Q: What does DFT-HSE06 give for Cu_Si in silicon (Si) (charge +1, spin 1, about C3v symmetry, nucleus: Si with 3 Si at 2.35 to 2.36 Å and 1 Cu at 2.42 Å, 2.42 Å from the atom with the most spin) (remark: the ground state is unsure; rough, as it's sensitive to the k-mesh; the isotropic part lacks core polarization)?
A: The principal ²⁹Si hyperfine value (smallest in size) is -4.54 MHz, the principal ²⁹Si hyperfine value (middle in size) is -4.54 MHz and the principal ²⁹Si hyperfine value (largest in size) is -9.97 MHz.